According to r2SCAN+rVV10, a shorted MFM stack of CoSi₂(110)/o-Hf₀.₅Zr₀.₅O₂(001) (Pca21)/CoSi₂(110) (single-domain ordered alloy with 8 cation layers, abrupt contacts to fluorite-type CoSi₂ strained to the film's lattice, zero of polarization at cubic fluorite) (remark: this method missed its lab check; includes any change in the interface's bonding) has a switching-induced shift of the electron injection barrier (P away from minus toward the electrode) of -0.42 eV and an effective screening length λ_eff of -0.031 Å.

At the r²SCAN level, a Zn atom (bonded to 4 O; 3.91 Å from the defect) at interstitial H (charge -1; as H on metal; nearest metals Zn at 1.6 Å, In at 1.9 Å, Zn at 2.4 Å, Zn at 2.5 Å and Ga at 2.9 Å) in amorphous phase of In-Ga-Zn-O with 2:1:3 cation stoichiometry (remark: such values missed their lab check; a learned potential made the glass; usually not the lowest form at this charge) shows a ⁶⁷Zn quadrupolar coupling constant C_Q of -13.3 MHz and an asymmetry η_Q of the quadrupole coupling tensor of 0.59.

At the GGA-PBEsol level, polar orthorhombic (Pca21) ZrO2 with La on 6.25% of the cation sites and Nb on 6.25% of the cation sites ((001) film at 0% biaxial strain, one quasi-random Zr28La2Nb2O64 cell, uniform polarization reversal with oxygen crossing the cation planes, through Pbcm) (remark: the same calculation in r2SCAN+rVV10 missed its lab check; real films switch at far lower fields) shows an intrinsic coercive field from the maximum slope of the switching path, forward of 14.0 MV/cm and an intrinsic coercive field from the maximum slope of the switching path, backward of 13.8 MV/cm.

According to DD-PBE0 on HSE06 geometries, Mg on Si's site next to Si on C's site in 4H-SiC [P63mc] (4H polytype, charge +3, spin 1/2, on the quasi-cubic site of C and the quasi-cubic site of Si, about Cs symmetry, nucleus: Si with 3 C at 1.86 to 1.89 Å, 3.25 Å from the atom with the most spin) (remark: the isotropic part lacks core polarization) has a Si-29 contact hyperfine constant of 30.6 MHz and an anisotropic ²⁹Si hyperfine constant b (A∥ = a + 2b) of 6.15 MHz.